Computed values

According to HISS, neutral Ir_Ni (4-fold site) in Ni₃IrY₂As₄ (space group #115) (30-atom cell) has a mean density of states in a window of roughly ±0.4 eV centred on E_F of 0.265 states/eV per atom.

At the MS-PBEl level, Mo_Mg (4-fold site) in Nb₆Mg₃O₁₁ (space group #164) (1 in 6) (remark: doubtful: the moment doesn't fit the electron count, so bands are partly filled on this k-mesh) shows a total spin magnetic moment of the cell of 1.547 μB and a largest single-site spin moment (m_max) of 1.566 μB.

According to DFT-r2SCAN, the (101) surface of Rh₂FeTi₃ (space group #123) (11.2 Å film) has a mean distance to the closest neighbouring atom of 2.511 Å, an extent of the slab's atomic coordinates along the surface normal of 10.30 Å and a minimum nearest-neighbour distance of 2.343 Å.

According to DFT-HSE06, Ta₂SrBa₃O₉ (space group #164) has a calculated maximum bandgap in the neighbourhood of the Fermi energy of 5.050 eV and a calculated HOMO-LUMO energy gap ΔE_HL of 5.050 eV.

According to BLYP, Lu substituting for Pt in half-Heusler TiPtGe (space group F-43m) (12.5% Lu) has a total spin magnetic moment of the cell of 3 μB.

According to DFT-HSE06, Ni₄IrNb (space group #216) has a mean density of states in a window of roughly ±0.4 eV centred on E_F of 0.649 states/eV per atom.

At the DFT-HSE06 level, a neutral Au vacancy (next to 8 Au and 4 Zn) in Au5Ag4Zn4 (space group P-1) (26-atom cell, from the pure elements) (remark: doubtful: it includes the strain energy of another functional's geometry) shows a formation energy of 0.49 eV.

At the r2SCAN+rVV10 level, neutral Tlᵢ in AlMnTlF₆ (space group #149) (27-atom cell, from the pure elements) shows a formation energy of 2.05 eV.

At the DFT-PBEsol level, AlScY₂O₆ (space group #148) shows a formation enthalpy of -3.51 eV atom⁻¹.

At the DFT-PBEsol level, the (001) surface of Co₃NbTi₂ (space group #74) (17.6 Å film) shows a mean density of states in a window of roughly ±0.2 eV centred on E_F of 0.840 states/eV per atom.

At the DFT-HSE06 level, the (100) surface of CaSrSi₄ (space group #119) (4.3 Å film) shows a work function of 3.22 eV.

According to DFT-HSE06, the (010) surface of LaSbP₂ (space group #8) (7.9 Å film) has an E_vac − E_CBM of 4.35 eV.